DFT (r2SCAN) predicts that SrNi5P3 (Cmcm) (axes a < c < b) has a unit-cell parameter a of 3.588 Å, a unit cell dimension b of 11.675 Å and a length of lattice vector c of 11.520 Å.

RPBE//r2SCAN+rVV10 predicts that the reaction OH(surface) + HF(g) → F(surface) + H2O(g) on Si(100)-(2×1) with one OH and one H on each dimer, all OH on the same side of the dimer row, after replacing 3.4 OH per nm² by F (1.18 nm² cell) (remark: r2SCAN+rVV10 missed its lab check on metals) has a ΔE_r averaged over coverage from 0 to this value of -0.40 eV and a mean reaction energy between 2.5 nm⁻² and this coverage of -0.42 eV.

RPBE + harmonic transition-state theory on rescaled rev-vdW-DF2 geometries and vibrations predicts that inward transport of nitrogen atoms at the (100)-oriented iridium surface (1.7 N atoms/nm², from its most stable site on the surface to that up to 2.15 Å deep) (remark: the real surface reconstructs, unlike this one; rough, as the saddle is mainly a motion of other atoms) has a rate constant at 200 °C expressed as log₁₀(k/s⁻¹) of -13.3, a rate constant at 300 °C expressed as log₁₀(k/s⁻¹) of -8.8 and a rate constant at 400 °C expressed as log₁₀(k/s⁻¹) of -5.6.

PBEsol ΔSCF on r2SCAN+rVV10 geometries gives a surface O atom (bonded to 2 Zn, and to Hf of the adsorbate; accepting an H bond from O; 1.7 Å below the adsorbate-free surface's top heavy atom) beside intact adsorbed HfCl4 on amorphous InGaZnO4 surface with OH at an areal density of 6.9 nm⁻² (coverage 0.86 per nm²) (remark: its lab check passed, but had no case like this; one small patch, and a learned potential made the glass; the surface is metastable, as it has a lower form; a bond of the surface opens) an O 1s binding energy (referenced to the vacuum level of the adsorbate-free surface, calibrated to one measured line) of 534.72 eV and a ΔBE(O 1s) vs. the substrate peak of 0.08 eV.

LAK with a full core hole on r2SCAN geometries predicts that an O atom (neighbours In at 2.07 Å (which has 4 O), In at 2.11 Å (5 O), In at 2.16 Å (6 O); 2.58 Å from the defect) at an O vacancy (charge 0; the missing O was bonded to 3 In; nearest metals In at 1.7 Å, In at 2.1 Å, In at 2.3 Å, In at 3.3 Å and In at 4.0 Å) in amorphous In2O3 (remark: such values missed their lab check; a learned potential made the glass; the structure isn't a minimum in HSE06; it may ionize in a larger cell) has a shift in the O K-edge absorption threshold with respect to the same atom without the defect of -0.13 eV and an E_centroid(with defect) − E_centroid(without defect) for the same atom's O K-edge absorption of -0.18 eV.

PBEsol (partly with r2SCAN force constants) + T-matrix and Boltzmann transport predicts that Li on C's site in 4H-SiC (P63mc) (4H polytype, quasi-cubic (k) C site, charge -1, Li relaxed off the site, like an interstitial beside a vacancy, no free-carrier scattering, 1e20 defects/cm³) (remark: the same calculation in r2SCAN missed its lab check on dopants that give free carriers; from a small supercell, whose images affect the defect strongly) has a mode-averaged phonon scattering rate at 2 THz due solely to defect-induced mass disorder of 0.0026 ns⁻¹, a mode-averaged phonon scattering rate at 3 THz due solely to defect-induced mass disorder of 0.013 ns⁻¹, a mode-averaged phonon scattering rate at 4 THz due solely to defect-induced mass disorder of 0.042 ns⁻¹, a mode-averaged phonon scattering rate at 6 THz due solely to defect-induced mass disorder of 0.23 ns⁻¹, a mode-averaged phonon scattering rate at 8 THz due solely to defect-induced mass disorder of 0.92 ns⁻¹ and a mode-averaged phonon scattering rate at 12 THz due solely to defect-induced mass disorder of 1.3 ns⁻¹.

ωB97M-V/SMD//B3LYP-D4 with 12 explicit outer waters gives [TaO(OH)3(H2O)2](aq) + C7H5NO4 ⇌ [Ta(C7H3NO4)(OH)3(H2O)](aq) + 2 H2O (ligand, in any protonation state: dipicolinate) (remark: not checked against measurements, and ωB97M-V/SMD's mean absolute error on binding constants is 1.8 log units) a logarithmic equilibrium constant log K at 25 °C of 13.2 and a standard reaction Gibbs energy at 25 °C of -75.3 kJ/mol.

RPBE-D3//r2SCAN+rVV10 predicts that MeOH adsorbed on hydroxylated monoclinic HfO2(-111), with 2.3 terminal OH and 2.3 bridging OH per nm² (coverage 0.76 per nm², intact) (remark: not checked against measurements) has a ΔE_ads (negative means binding) of -1.15 eV.

RPBE//rev-vdW-DF2 predicts that the reaction NiCp(NO)(g) + 2 SiH4(g) → NiSi2(s) + CpH(g) + 7/2 H2(g) + NO(g) (remark: this method missed its lab check, putting depositions too far uphill) has an electronic reaction energy ΔE_r of 0.04 eV, a reaction free energy ΔG(T = 200 °C, p_i = 1 bar for each gas) of -1.44 eV, a reaction free energy ΔG(T = 300 °C, p_i = 1 bar for each gas) of -1.73 eV and a reaction free energy ΔG(T = 400 °C, p_i = 1 bar for each gas) of -2.02 eV.

r2SCAN+rVV10 gives the reaction N(surface) + 3/2 F2(g) → 3 F(surface) + 1/2 N2(g) on restructured bare (0001)-oriented beta-Si3N4 surface after exchanging 2.0 × 10¹⁴ N atoms/cm² for 3 F apiece (1.50 nm² cell) (remark: not checked against measurements; a rebuilt layer, which a real surface needn't reach; its edge-sharing tetrahedra may be unusually reactive) a ΔE_r averaged over coverage from 0 to this value of -16.72 eV.

optB88-vdW//r2SCAN+rVV10 gives the reaction Ru(EtCp)2 → C14H17Ru* + H* (by C-H scission; Ru(EtCp)2 = bis(ethylcyclopentadienyl)ruthenium) at a full inhibitor layer of chlorotrimethylsilane (bound by SiMe3Cl → SiC3H8Cl* + ½ H2; 1.9 per nm²) on Ru(0001) (clean surface) (1.57 nm² cell) (remark: not checked against measurements; other bonds change too; the inhibitors move aside, over an unknown barrier) a reaction energy to the adsorbed products, relative to the separated reactants of -1.59 eV.

ωB97M-V//ωB97X-D3(BJ) gives the gas-phase DEA pathway of Cr(CO)5 with Cr(CO)4⁻ as the ionic fragment and CO as the neutral fragment (remark: not checked against measurements) a reaction threshold energy from thermochemistry at 0 K of 0.03 eV.